First-principles data

Calculations on monoclinic Ta₄Se₃S₅ in #8 with LDA (remark: doubtful: it includes the strain energy of another functional's geometry) yield an energy of mixing ΔE_mix (reference states: TaSe₂ and TaS₂, both in space group R3̄m) of -0.760 meV per atom.
Calculations on a (010) slab of Ta₂NbP (slab thickness of about 14 Å, surface indexed in the ordered cell) with HSE yield an electronic density of states near the Fermi level (within about 0.2 eV) of 0.508 states/eV per atom.
Calculations on monoclinic K₂SrCd₂O₄ in #12 with GGA-PBEsol (remark: without LO-TO splitting) yield a highest optical phonon frequency at Γ of 494 1/cm.
Calculations on ScPd2Zn3 in P6/mmm with HSEsol yield a bulk modulus K of 128 GPa.
With r²SCAN, we obtain for monoclinic Mo₃IrPt₂ in #10 an electronic density of states near the Fermi level (within about 0.4 eV) of 0.554 states/eV per atom.
Calculations on Fe2Pd8Al in C2/m with GGA-PBEsol yield an average volume per atom of 14.1 Å³/atom.
Calculations on a tetragonal V₅Mo₄Rh(101) slab in #123 (8.9 Å thick) with HSE yield a calculated energy band gap of 0.00 eV.
With r²SCAN, we obtain for a hexagonal InAl₂P₂As(101̄0) slab in #186 (3.5 Å thick) an E_vac − E_VBM of 5.29 eV.
Calculations on a monoclinic Ca₃Pd₂Sn₃(010) slab in #12 (4.6 Å thick) with BEEF-vdW yield a calculated energy band gap of 0.00 eV.
With r²SCAN, we obtain for a tetragonal Ca₂YAg(110) slab in #99 (7.7 Å thick) (remark: doubtful) an electronic density of states near the Fermi level (within about 0.2 eV) of 1.081 states/eV per atom.
Calculations on a neutral sodium vacancy (V_Na) in rhombohedral NaLi₄NBr₂ in #166 (32-atom supercell) with GGA-PBEsol (remark: doubtful: the moment doesn't fit the electron count, so bands are partly filled on this k-mesh) yield a calculated widest band gap in the vicinity of the Fermi level of 2.046 eV and a calculated E_gap (HOMO-LUMO) of 0.000 eV.
Calculations on a neutral selenium vacancy (V_Se) in monoclinic Y₆C₃Se₂ in #12 (33-atom supercell) with r²SCAN yield an average outward breathing displacement of the defect's nearest neighbours of -0.004 Å and a max. displacement of host atoms of 0.055 Å.
Calculations on the neutral iodine self-interstitial (Iᵢ) in triclinic SrI₄ in #2 (30-atom supercell) with HSE yield a calculated widest band gap in the vicinity of the Fermi level of 1.043 eV, a calculated E_gap (HOMO-LUMO) of 1.043 eV, a total magnetic moment per cell of 1 μ_B and a highest spin moment of any atom of 0.351 μ_B.
Calculations on substitutional chlorine on the fluorine site (Cl_F) (site 2 of 6) in triclinic BaRh₂F₁₂ in #2 (sublattice concentration 1/24) with HSE06+D3(BJ) yield a calculated widest band gap in the vicinity of the Fermi level of 1.513 eV, a calculated E_gap (HOMO-LUMO) of 1.119 eV, a total magnetic moment per cell of 8 μ_B and a highest spin moment of any atom of 1.149 μ_B.
Calculations on a neutral carbon vacancy (V_C) (site 1 of 2) in monoclinic Zr₈C₃N₂ in #12 (26-atom supercell) with GAM yield an electronic density of states near the Fermi level (within about 0.4 eV) of 0.526 states/eV per atom.
With rVV10, we obtain for a sheet of Hf2ZrTiTe8 in C2/m (1 layer) a work function φ of 4.93 eV.
Calculations on substitutional indium on the gallium site (In_Ga) in orthorhombic Au₂GaSn₂ in #36 (sublattice concentration 1/6) with GGA-PBEsol yield an energy of substitution of 0.18 eV.
With HSE, we obtain for Au substituting for Hg in AgCuHgSiSe4 in I-4 (1 in 4) (remark: doubtful: it includes the strain energy of another functional's geometry) an energy of substitution of 1.18 eV.
Calculations on a tetragonal SmNi₂Ge₂(100) slab in #139 (8.1 Å thick) with GGA-PBEsol yield a surface energy γ of 1.41 J/m^2.
With r²SCAN, we obtain for As substituting for P in a sheet of GeP (1 in 18) a CBM depth below vacuum of 4.38 eV.
With r²SCAN, we obtain for cubic MgScZrIr in #216 an a of 6.699 Å.
With GGA-PBEsol, we obtain for a (0001) slab of NiCu₂Al₂ (thickness ≈ 10 Å, indices referred to the ordered cell, Mg substituted for the outermost Al) a magnetic moment of 0.02 μB per atom.
With HSEsol, we obtain for a two-dimensional crystal of trigonal Li₂PdBr₆ in #162 (1-layer) an E_vac − E_VBM of 7.88 eV.
With LDA, we obtain for the (11-20) surface of Li4BaBi2 in R-3m (12.1 Å film) a calculated min. direct gap of 0.622 eV.